DFT results

Formula	Method	Remark	Result	measured
BeO (0001)A/WS2 (0001)	r²SCAN+rVV10	-	work of separation W_sep 0.374 J/m2; shortest interfacial contact distance 2.94 angstrom; interfacial dipole 0.0764 eV	-
vertical InOBr/HfSSe heterostructure of monolayers	r²SCAN+rVV10 with HSE06 band edges	-	ΔE_c (InOBr relative to HfSSe) 0.497 eV	-
PtSe2 (0001) deposited on Ca4As2O (001)	r²SCAN+rVV10 with HSE06 band edges	this method failed a lab check: a barrier's change between two metals on one substrate	Φ_Bn 1.47 eV; Φ_Bp 0.393 eV	-
vertical WS2/MoSTe heterostructure of monolayers	r²SCAN+rVV10 with HSE06 band edges	this method failed a lab check: barrier for holes	ΔE_v (MoSTe relative to WS2) 1.04 eV	-
Ir (001) in contact with LaInO3 (100) (orthorhombic perovskite type)	r²SCAN+rVV10	-	equilibrium interfacial distance d_0 1.54 angstrom	-
Bi2Ru2O7 (100)/cubic TaN (100)	r²SCAN+rVV10	-	work of separation W_sep 2.68 J/m2; shortest interfacial contact distance 1.77 angstrom; work function of Bi2Ru2O7 minus that of TaN 1.78 eV	-
ZnWO4 (110)/InP (110)	r²SCAN+rVV10 with HSE06 band edges	-	ΔE_v (ZnWO4 relative to InP) -3.00 eV; ΔE_c (ZnWO4 relative to InP) -0.0379 eV	-
Ag(111) on ZrO2(210) (polar orthorhombic hafnia structure)	r²SCAN+rVV10	this method failed a lab check: a work of adhesion's change between two substrates	work of separation W_sep 0.830 J/m2; adhesion work (no more than twice the surface energy of the metal) 0.833 J/m2; contact angle (CA) 109 degrees	Ag on ZrO2: work of adhesion = 0.43 J/m² (liquid metal)
YScO3/KTaO3 on a (001) KNbO3 substrate	a dielectric-dependent hybrid + spin-orbit coupling	this method failed a lab check: barrier for electrons	ΔE_c (KTaO3 relative to YScO3) -2.77 eV	-
Ag (111) in contact with LaGaO3 (120) (orthorhombic perovskite type)	r²SCAN+rVV10	-	equilibrium interfacial distance d_0 2.00 angstrom	-
BaGeO3 (001)/hexagonal MoS2 (0001)	r²SCAN+rVV10	-	work of separation W_sep 0.344 J/m2; shortest interfacial contact distance 2.91 angstrom; interfacial dipole -0.478 eV	-
Sn (100)/Cs (111), lattice match 3	r²SCAN+rVV10	-	work of separation W_sep 0.822 J/m2; shortest interfacial contact distance 3.58 angstrom; work function of Sn minus that of Cs 2.21 eV	-
Ti3AlC (110) deposited on CuGaS2 (110)	r²SCAN+rVV10 with HSE06 band edges	this method failed a lab check: a barrier's change between two metals on one substrate	Φ_Bn 0.870 eV; Φ_Bp 1.31 eV	-
Pm-3m SrMg(110) on P63/mmc MoS2(0001)	r²SCAN+rVV10 with HSE06 band edges	this method failed a lab check: a barrier's change between two metals on one substrate	Φ_Bn 0.491 eV; Φ_Bp 0.955 eV	-
Sb2Te (0001)/KLaO2 (10-14), lattice match 2	r²SCAN+rVV10	this method failed a lab check: work of separation	work of separation W_sep 0.337 J/m2	-
Ag (111)/ScTaO4 (110), lattice match 2	r²SCAN+rVV10	-	shortest interfacial contact distance 2.38 angstrom; interfacial dipole 0.434 eV	-
AlGa3N4 (010) [wurtzite (11-20)]/RuSb2 (010)	r²SCAN+rVV10 with HSE06 band edges	-	ΔE_v (AlGa3N4 relative to RuSb2) -1.62 eV; ΔE_c (AlGa3N4 relative to RuSb2) 1.59 eV	-
F-43m ZnS(100) on I4/mmm Ca2ZnN2(001)	r²SCAN+rVV10 with HSE06 band edges	-	ΔE_v (ZnS relative to Ca2ZnN2) -1.36 eV; ΔE_c (ZnS relative to Ca2ZnN2) 0.448 eV	-
GeSe (001)/MgSiAs2 (100)	r²SCAN+rVV10 with HSE06 band edges	-	ΔE_v (GeSe relative to MgSiAs2) -0.228 eV; ΔE_c (GeSe relative to MgSiAs2) -0.653 eV	-
Ta2C (01-11) deposited on InPS4 (100)	r²SCAN+rVV10 with HSE06 band edges	this method failed a lab check: a barrier's change between two metals on one substrate	Φ_Bn 1.63 eV; Φ_Bp 1.83 eV	-
W2C (010)/Ti (0001), lattice match 2	r²SCAN+rVV10	-	work of separation W_sep 5.63 J/m2; shortest interfacial contact distance 2.10 angstrom; work function of W2C minus that of Ti -0.0196 eV	-
PtGeSe (010)/monoclinic Ga2O3 (100)	r²SCAN+rVV10 with HSE06 band edges	-	ΔE_v (PtGeSe relative to Ga2O3) 1.83 eV; ΔE_c (PtGeSe relative to Ga2O3) -1.44 eV	-
rhombohedral Ga2O3 (0001)/Na2Se (111)	r²SCAN+rVV10 with HSE06 band edges	-	ΔE_v (Ga2O3 relative to Na2Se) -0.279 eV; ΔE_c (Ga2O3 relative to Na2Se) 1.41 eV	-
R-3m Ge4As2Te7(0001) on Fm-3m Rb2TeCl6(111)	r²SCAN+rVV10 with HSE06 band edges	-	ΔE_v (Ge4As2Te7 relative to Rb2TeCl6) 2.18 eV; ΔE_c (Ge4As2Te7 relative to Rb2TeCl6) -0.732 eV	-